Calculated properties

Cobalt replacing silicon (Co_{Si}) in 4H-carborundum (P63mc, no. 186) (4H structure, defect on Si_h with net charge -2 and 3 unpaired electrons, carrier scattering not included, 1e20 defects per cm³, mean over crystal directions) was studied in PBEsol (partly with r2SCAN force constants) + T-matrix and Boltzmann transport (remark: the same calculation in r2SCAN missed its lab check on dopants that give free carriers; the defect's scattering is probably a little low; leaves out scattering by the defect's spin or reorientation; from a small supercell, whose images affect the defect strongly), where its lattice thermal conductivity at 300 K (free paths limited by boundaries to 20 nm) equals 24.0 W/(m K), its lattice thermal conductivity at 300 K (free paths limited by boundaries to 100 nm) equals 50.0 W/(m K) and its lattice thermal conductivity at 300 K (free paths limited by boundaries to 1000 nm) equals 93.4 W/(m K).